Task: estimate the r2SCAN+rVV10 result for NiCrTe₂ (P2₁/c, no. 14).
Answer: mean Bader effective charge QB of Ni -0.17 e, mean Bader effective charge QB of Cr 0.90 e and mean Bader effective charge QB of Te -0.37 e

Q: What does DFT (r2SCAN) give for La₄NiB₁₄ (P4/mnc, no. 128)?
A: The mean Bader effective charge QB of La is 1.58 e, the mean Bader effective charge QB of Ni is 0.01 e and the mean Bader effective charge QB of B is -0.45 e.

Q: What does DFT (r2SCAN) give for Hf₅RhSb₂ (I4/mcm, no. 140)?
A: The mean Bader effective charge QB of Hf is 1.11 e, the mean Bader effective charge QB of Rh is -2.11 e and the mean Bader effective charge QB of Sb is -1.73 e.

Task: estimate the r2SCAN+rVV10 result for Tl₃TeBr₇ (Cm, no. 8).
Answer: mean Bader effective charge QB of Tl 0.70 e, mean Bader effective charge QB of Te 1.43 e and mean Bader effective charge QB of Br -0.50 e

Q: What does DFT (r2SCAN) give for TiNb₃Mn₈ (Cm, no. 8)?
A: The mean Bader effective charge QB of Ti is 1.25 e, the mean Bader effective charge QB of Nb is 0.62 e and the mean Bader effective charge QB of Mn is -0.39 e.

Task: estimate the DFT (r2SCAN) result for Sr₂Pd₆ZnSi (C2/m, no. 12).
Answer: mean Bader effective charge QB of Sr 1.43 e, mean Bader effective charge QB of Pd -0.65 e, mean Bader effective charge QB of Zn 0.18 e and mean Bader effective charge QB of Si 0.88 e

Task: estimate the DFT (r2SCAN) result for MgPd₂Cu₂ (C2/m, no. 12).
Answer: mean Bader effective charge QB of Mg 1.60 e, mean Bader effective charge QB of Pd -0.72 e and mean Bader effective charge QB of Cu -0.09 e

Q: What does DFT (r2SCAN) give for CsCl-type LiPd?
A: The mean Bader effective charge QB of Li is 0.84 e and the mean Bader effective charge QB of Pd is -0.84 e.

Task: estimate the DFT (r2SCAN) result for CoNiPd (I4mm, no. 107).
Answer: mean Bader effective charge QB of Co 0.30 e, mean Bader effective charge QB of Ni 0.01 e and mean Bader effective charge QB of Pd -0.30 e

Q: What does DFT (r2SCAN) give for CsRb₂K₃F₆ (C2/m, no. 12)?
A: The mean Bader effective charge QB of Cs is 0.88 e, the mean Bader effective charge QB of Rb is 0.88 e, the mean Bader effective charge QB of K is 0.88 e and the mean Bader effective charge QB of F is -0.88 e.

Q: What does DFT (r2SCAN) give for Ca5PdAu4 (P4/mmm)?
A: The mean Bader effective charge QB of Ca is 1.38 e, the mean Bader effective charge QB of Pd is -1.37 e and the mean Bader effective charge QB of Au is -1.38 e.

Q: What does DFT (r2SCAN) give for La₂Pt₄In₃Ge (P4̄m2, no. 115)?
A: The mean Bader effective charge QB of La is 1.68 e, the mean Bader effective charge QB of Pt is -1.26 e, the mean Bader effective charge QB of In is 0.51 e and the mean Bader effective charge QB of Ge is 0.11 e.

Task: estimate the DFT (r2SCAN) result for ScPd9In2 (P4/mmm).
Answer: mean Bader effective charge QB of Sc 1.67 e, mean Bader effective charge QB of Pd -0.37 e and mean Bader effective charge QB of In 0.84 e

Q: What does DFT (r2SCAN) give for CuCrSe4 (P21/c)?
A: The mean Bader effective charge QB of Cu is 0.52 e, the mean Bader effective charge QB of Cr is 1.20 e and the mean Bader effective charge QB of Se is -0.43 e.

Q: What does r2SCAN+rVV10 give for C₂H₄K₂N₂O₅ (P2₁/c, no. 14)?
A: The mean Bader effective charge QB of K is 0.88 e, the mean Bader effective charge QB of C is 1.04 e, the mean Bader effective charge QB of O is -1.06 e, the mean Bader effective charge QB of N is 0.02 e and the mean Bader effective charge QB of H is 0.36 e.

Q: What does r2SCAN+U give for LuMnF₅ (C2/c, no. 15)?
A: The mean Bader effective charge QB of Lu is 2.37 e, the mean Bader effective charge QB of Mn is 1.67 e and the mean Bader effective charge QB of F is -0.81 e.

Task: estimate the r2SCAN+rVV10 result for RbInBr3 (P-3).
Answer: mean Bader effective charge QB of Rb 0.86 e, mean Bader effective charge QB of In 1.07 e and mean Bader effective charge QB of Br -0.64 e

Task: estimate the DFT (r2SCAN) result for Co₃InN (Pm3̄m, no. 221).
Answer: mean Bader effective charge QB of Co 0.31 e, mean Bader effective charge QB of In 0.45 e and mean Bader effective charge QB of N -1.37 e

Q: What does DFT (r2SCAN) give for Sr2MgIr2 (C2/c)?
A: The mean Bader effective charge QB of Sr is 1.29 e, the mean Bader effective charge QB of Mg is 1.39 e and the mean Bader effective charge QB of Ir is -1.98 e.

Q: What does r2SCAN+rVV10 give for C2H5NS (P21/c)?
A: The mean Bader effective charge QB of C is 0.15 e, the mean Bader effective charge QB of H is 0.22 e, the mean Bader effective charge QB of N is -1.31 e and the mean Bader effective charge QB of S is -0.11 e.

Q: What does r2SCAN+U give for K₂MgPuCl₆ (P2₁/c, no. 14)?
A: The mean Bader effective charge QB of K is 0.87 e, the mean Bader effective charge QB of Mg is 1.75 e, the mean Bader effective charge QB of Pu is 1.57 e and the mean Bader effective charge QB of Cl is -0.84 e.

Q: What does r2SCAN+rVV10 give for PdSBr₃ (C2/c, no. 15)?
A: The mean Bader effective charge QB of Pd is 0.63 e, the mean Bader effective charge QB of S is 0.06 e and the mean Bader effective charge QB of Br is -0.23 e.

Task: estimate the r2SCAN+U result for Cu₂AsPO₇ (Cm, no. 8).
Answer: mean Bader effective charge QB of Cu 1.34 e, mean Bader effective charge QB of As 2.90 e, mean Bader effective charge QB of P 3.89 e and mean Bader effective charge QB of O -1.35 e

Task: estimate the DFT (r2SCAN) result for K₃VO(CO₃)(O₂)₂ (Cm, no. 8).
Answer: mean Bader effective charge QB of K 0.89 e, mean Bader effective charge QB of V 2.22 e, mean Bader effective charge QB of C 2.34 e and mean Bader effective charge QB of O -0.90 e